crystal, case, method, remark, result
silicon (100) surface in the 2×1 reconstruction with one hydrogen atom bonded to each dimer atom, "C atom (in C5H5Mn; bonded to H, 2 C and Mn; one of 5 alike) of the adsorbed product of the step Si-H* + MnCp2 → Si-Mn(C5H5)* + CpH, adsorbate coverage of 0.85 per nm²", r2SCAN ΔSCF on r2SCAN+rVV10 geometries, "its lab check passed, but had no case like this; the product may have lower forms", BE(C 1s) relative to E_vac of the surface prior to adsorption (single-line experimental calibration) 289.68 eV
bare Si0.5Ge0.5(100) in the p(2×2) buckled-dimer reconstruction, "C atom (in C2H5; bonded to 2 H and C, and to Si of the surface) of reacted GaEt3 (split into C4H10Ga (on Ge) and C2H5 (on Si)), adsorbate coverage of 0.82 per nm²", PBEsol ΔSCF on r2SCAN+rVV10 geometries, "its lab check passed, but had no case like this; one random arrangement of the alloy; other products may be lower", BE(C 1s) relative to E_vac of the surface prior to adsorption (single-line experimental calibration) 288.88 eV
(001)-oriented anatase TiO2 after surface hydroxylation (4.7 × 10¹⁴ terminal OH groups/cm²), "C atom (bonded to N and 2 C; C-N 1.35 Å, C-C 1.40 to 1.41 Å) of intact adsorbed benzotriazole, adsorbate coverage of 0.78 per nm²", r2SCAN ΔSCF on r2SCAN+rVV10 geometries, "its lab check passed, but had no case like this; the real surface's full reconstruction is left out", BE(C 1s) relative to E_vac of the surface prior to adsorption (single-line experimental calibration) 291.72 eV
amorphous SiO2 with 4.1 F per nm², "C atom (bonded to H and 2 N; C-N 1.32 to 1.33 Å) of intact adsorbed 1,2,4-triazole, coverage 0.69 per nm²", HSE06 ΔSCF on r2SCAN+rVV10 geometries, "its lab check passed, but had no case like this; one small patch, and a learned potential made the glass; the surface is metastable, as it has a lower form", BE(C 1s) relative to E_vac of the surface prior to adsorption (single-line experimental calibration) 293.82 eV
bare Mo(110) slab, "C atom (bonded to 2 H, N and C; C-N 1.47 Å, C-C 1.52 Å; one of 5 alike) of intact adsorbed Hf(NEt2)4, adsorbate coverage of 0.65 per nm²", RPBE ΔSCF on r2SCAN+rVV10 geometries, "its lab check passed, but had no case like this", "binding energy of the C 1s photoemission line (zero at the Fermi level, calibrated using one measured line) 285.63 eV"
β-Si3N4 (0001) with surface densities of 6.0 nm⁻² for OH and 6.0 nm⁻² for NH, "C atom (in C12H33N4Zr; bonded to 2 H, N and C; C-N 1.45 Å, C-C 1.52 Å; one of 3 alike) of reacted Zr(NEtMe)4 (turned into C12H33N4Zr (with H from the slab, on O)), adsorbate coverage of 0.67 per nm²", r2SCAN ΔSCF on r2SCAN+rVV10 geometries, "its lab check passed, but had no case like this; the surface is metastable, as it has a lower form; other products may be lower", BE(C 1s) relative to E_vac of the surface prior to adsorption (single-line experimental calibration) 290.61 eV
"hydroxylated monoclinic ZrO2(-111), with 4.5 bridging OH per nm²", "C atom (bonded to 2 H, O and C; one of 4 alike) of intact adsorbed Si(OEt)4, coverage 0.75 per nm²", HSE06 ΔSCF on r2SCAN+rVV10 geometries, "its lab check passed, but had no case like this; a bond of the surface opens", BE(C 1s) relative to E_vac of the surface prior to adsorption (single-line experimental calibration) 291.48 eV
diamond(111) face saturated with one H per topmost C atom, "surface C atom (bonded to 3 C, and to Zn of the adsorbate; level with the adsorbate-free surface's top heavy atom) beside the adsorbed product of the step C-H* + ZnEt2 → C-ZnEt* + C2H6, adsorbate coverage of 1.14 per nm²", HSE06 ΔSCF on r2SCAN+rVV10 geometries, "its lab check passed, but had no case like this; the product may have lower forms", BE(C 1s) relative to E_vac of the surface prior to adsorption (single-line experimental calibration) 287.35 eV; EB(C 1s) − EB(substrate C 1s) -0.87 eV
bare W(110) slab, "C atom (bonded to 3 H and N; C-N 1.46 Å; one of 4 alike) of intact adsorbed Sn(NMe2)4, adsorbate coverage of 0.88 per nm²", RPBE ΔSCF on r2SCAN+rVV10 geometries, "its lab check passed, but had no case like this; at best metastable, as a reacted form is lower", "binding energy of the C 1s photoemission line (zero at the Fermi level, calibrated using one measured line) 285.18 eV"
bare Cu(111) slab, "C atom (bonded to H, O and 2 C) of intact adsorbed AlMe2(OiPr), adsorbate coverage of 0.67 per nm²", RPBE ΔSCF on r2SCAN+rVV10 geometries, "its lab check passed, but had no case like this", "binding energy of the C 1s photoemission line (zero at the Fermi level, calibrated using one measured line) 286.12 eV"
Ir(111)-(2×2) with 0.25 ML of O in fcc sites, "C atom (in C7H9Ru; bonded to 3 C and Ru) of the adsorbed product of the step Ru(EtCp)2 → Ru(EtCp)* + EtCp*, adsorbate coverage of 0.98 per nm²", PBEsol ΔSCF on r2SCAN+rVV10 geometries, "its lab check passed, but had no case like this; the product may have lower forms", "binding energy of the C 1s photoemission line (zero at the Fermi level, calibrated using one measured line) 284.79 eV"
clean (010) surface of β-Ga2O3, "C atom (in C4H10Ga; bonded to 3 H and C; 3.0 Å above the adsorbate-free surface's top heavy atom) of reacted GaEt3 (split into C4H10Ga (on O) and C2H5 (on Ga)), adsorbate coverage of 0.73 per nm²", PBEsol ΔSCF on r2SCAN+rVV10 geometries, "its lab check passed, but had no case like this; the surface is metastable, as it has a lower form; other products may be lower", BE(C 1s) relative to E_vac of the surface prior to adsorption (single-line experimental calibration) 290.71 eV
hydroxyl-covered (0001) face of alpha-Al2O3 bearing 15.3 bridged OH groups per square nanometre, "C atom (in C3NiO3; bonded to O and Ni; one of 3 alike) of the adsorbed product of the step Ni(CO)4 → Ni(CO)3* + CO, adsorbate coverage of 0.73 per nm²", PBEsol ΔSCF on r2SCAN+rVV10 geometries, "its lab check passed, but had no case like this; the product may have lower forms; less sure, as electrons probably drifted into a level that the hole pulls down", BE(C 1s) relative to E_vac of the surface prior to adsorption (single-line experimental calibration) 291.79 eV
"aminated monoclinic HfO2(001) (bridging NH2: 3.8 nm⁻², bridging OH: 3.8 nm⁻²)", "C atom (bonded to H and 2 C) of intact adsorbed hexafluoroacetylacetone (enol), adsorbate coverage of 0.95 per nm²", HSE06 ΔSCF on r2SCAN+rVV10 geometries, "its lab check passed, but had no case like this; the surface is metastable, as it has a lower form; at best metastable, as a reacted form is lower; a bond of the surface opens", BE(C 1s) relative to E_vac of the surface prior to adsorption (single-line experimental calibration) 289.11 eV
bare Co(0001), "C atom (bonded to 3 H, and to 2 Co of the surface) of intact adsorbed AlMe2Cl, coverage 1.19 per nm²", PBEsol ΔSCF on r2SCAN+rVV10 geometries, "its lab check passed, but had no case like this; partly dissociated, with a bond stretched by over 18%; at best metastable, as a reacted form is lower", "binding energy of the C 1s photoemission line (zero at the Fermi level, calibrated using one measured line) 284.09 eV"
fluorinated bixbyite Y2O3(111) at a bridging F coverage of 3.1 nm⁻², "C atom (in C2H3O2; bonded to 2 O and C) of reacted acetic acid (split into C2H3O2 (on Y) and H (on O)), adsorbate coverage of 0.52 per nm²", r2SCAN ΔSCF on r2SCAN+rVV10 geometries, "its lab check passed, but had no case like this; other products may be lower; less sure, as electrons probably drifted into a level that the hole pulls down", BE(C 1s) relative to E_vac of the surface prior to adsorption (single-line experimental calibration) 293.50 eV
bare GaN(10-10), "C atom (in C4H13N2Si; bonded to 3 H and N; C-N 1.45 Å; one of 2 alike) of reacted SiH(NMe2)3 (split into C4H13N2Si (on Ga and N) and C2H6N (on Ga)), coverage 1.01 per nm²", r2SCAN ΔSCF on r2SCAN+rVV10 geometries, "its lab check passed, but had no case like this; other products may be lower", BE(C 1s) relative to E_vac of the surface prior to adsorption (single-line experimental calibration) 290.71 eV
bare Ta(110) slab, "C atom (in C5O5W; bonded to O and W, and to 3 Ta of the surface; one of 3 alike) of reacted W(CO)6 (split into C5O5W (on Ta) and CO (on Ta)), adsorbate coverage of 0.81 per nm²", PBEsol ΔSCF on r2SCAN+rVV10 geometries, "its lab check passed, but had no case like this; other products may be lower", "binding energy of the C 1s photoemission line (zero at the Fermi level, calibrated using one measured line) 284.70 eV"
pristine am-InGaZnO4 surface, "C atom (in C4H12HfN2; bonded to 3 H and N; one of 4 alike) of the adsorbed product of the step Hf(NMe2)3* → Hf(NMe2)2* + NMe2* (earlier: Hf(NMe2)4 dissociates at its bond to NMe2), adsorbate coverage of 0.86 per nm²", PBEsol ΔSCF on r2SCAN+rVV10 geometries, "its lab check passed, but had no case like this; one small patch, and a learned potential made the glass; the product may have lower forms", BE(C 1s) relative to E_vac of the surface prior to adsorption (single-line experimental calibration) 291.04 eV
"(0001) face of hexagonal-phase La2O3 after hydroxylation, with OH at an areal density of 10.0 nm⁻²", "C atom (in C12H29N3Ta; bonded to 2 H, N and C; 2.4 Å above the adsorbate-free surface's top heavy atom; one of 3 alike) of the adsorbed product of the step O-H* + Ta(NtBu)(NEt2)3 → O-Ta(NtBu)(NEt2)2* + HNEt2, adsorbate coverage of 0.83 per nm²", PBEsol ΔSCF on r2SCAN+rVV10 geometries, "its lab check passed, but had no case like this; one of several forms of this termination; the surface is metastable, as it has a lower form; the product may have lower forms; a little less sure, as it converged slowly", BE(C 1s) relative to E_vac of the surface prior to adsorption (single-line experimental calibration) 289.40 eV
germanium (100) surface in the 2×1 reconstruction with one hydrogen atom bonded to each dimer atom, "C atom (in C2H5; bonded to 3 H and C) of the adsorbed product of the step Ge-H* + ZnEt2 → Ge-Et* + ZnHEt, adsorbate coverage of 0.78 per nm²", HSE06 ΔSCF on r2SCAN+rVV10 geometries, the product may have lower forms, BE(C 1s) relative to E_vac of the surface prior to adsorption (single-line experimental calibration) 289.31 eV
hydroxylated bixbyite In2O3(111) surface with 3.4 bridging OH groups per nm², "C atom (in C5HF6O2; bonded to H and 2 C) of reacted hexafluoroacetylacetone (enol) (split into C5HF6O2 (on In) and H (on O)), adsorbate coverage of 0.56 per nm²", PBEsol ΔSCF on r2SCAN+rVV10 geometries, "its lab check passed, but had no case like this; other products may be lower", BE(C 1s) relative to E_vac of the surface prior to adsorption (single-line experimental calibration) 289.33 eV
bare AlN(10-10) surface, "C atom (in C4F3; bonded to 2 C, and to N of the surface) of reacted hexafluorobutadiene (split into 3 × F (on Al) and C4F3 (on Al and N)), adsorbate coverage of 1.08 per nm²", HSE06 ΔSCF on r2SCAN+rVV10 geometries, "its lab check passed, but had no case like this; other products may be lower; less sure, as electrons probably drifted into a level that the hole pulls down", BE(C 1s) relative to E_vac of the surface prior to adsorption (single-line experimental calibration) 291.63 eV
non-passivated (11-20) surface of 4H-SiC, "C atom (bonded to 3 H and N; one of 8 alike) of intact adsorbed Hf(NMe2)4, adsorbate coverage of 0.93 per nm²", PBEsol ΔSCF on r2SCAN+rVV10 geometries, "its lab check passed, but had no case like this; partly dissociated, with a bond stretched by over 18%", BE(C 1s) relative to E_vac of the surface prior to adsorption (single-line experimental calibration) 291.44 eV; EB(C 1s) − EB(substrate C 1s) 3.34 eV
bare Ru(0001) slab, "C atom (bonded to H and 2 C, and to Ru of the surface; one of 3 alike) of intact adsorbed ZrCp(NMe2)3, adsorbate coverage of 0.99 per nm²", RPBE ΔSCF on r2SCAN+rVV10 geometries, "its lab check passed, but had no case like this; partly dissociated, with a bond stretched by over 18%", "binding energy of the C 1s photoemission line (zero at the Fermi level, calibrated using one measured line) 284.21 eV"
bare In0.5Ga0.5As(110) surface, "C atom (bonded to O, and to Ga of the surface) of intact adsorbed CO, adsorbate coverage of 0.69 per nm²", HSE06 ΔSCF on r2SCAN+rVV10 geometries, "its lab check passed, but had no case like this; the alloy is an ordered stand-in; less sure, as electrons probably drifted into a level that the hole pulls down", BE(C 1s) relative to E_vac of the surface prior to adsorption (single-line experimental calibration) 292.76 eV